Calculated properties

We ran DFT-HSE06 on a regular Si-Si bond near the interface of SiO2 on Si0.75Ge0.25(001) strained to Si (1.4 Å into the Si0.75Ge0.25 from interface 1, at a site bonded to 1 O + 3 Si) (remark: one site in one model; one charge is only metastable; this method missed its lab check) and found that its E(+2/0) − E$_V$, with E$_V$ of Si$_{0.75}$Ge$_{0.25}$ is -0.84 eV, its E$_c$ − E(+2/0), Si$_{0.75}$Ge$_{0.25}$ is 1.75 eV, its +2/0 trap level above the valence band edge of amorphous SiO$_2$ is 2.90 eV and its conduction band minimum of amorphous SiO$_2$ minus the (+2/0) charge transition level is 4.57 eV.

When H_i near the interface of Si$_{0.75}$Ge$_{0.25}$ pseudomorphically grown on Si(001) (bonded to 2 Si (charge +1) or 1 Si (charge -1), 4.1 Å into Si from interface 1) is calculated with DFT-r2SCAN (remark: one site in one model; a metastable level in HSE06; its depth differs with its charge; the same calculation in HSE06 missed its lab check), the E(+1/0) − E$_V$, with E$_V$ of Si$_{0.75}$Ge$_{0.25}$ is 0.35 eV.

When a Si vacancy with added H near the interface of HfO2/SiO2 on Si0.75Ge0.25(001) strained to Si (3.1 Å inside Si$_{0.75}$Ge$_{0.25}$ from interface 1, the top Si$_{0.75}$Ge$_{0.25}$ (001) surface capped by SiO$_2$) is calculated with HISS (remark: one site in one model; one charge is only metastable; an unsure charge correction; the same calculation in HSE06 missed its lab check), the E(+1/-4) − E$_V$, with E$_V$ of Si$_{0.75}$Ge$_{0.25}$ is -0.06 eV and the E(-2/-3) − E$_V$, with E$_V$ of Si$_{0.75}$Ge$_{0.25}$ is -2.55 eV.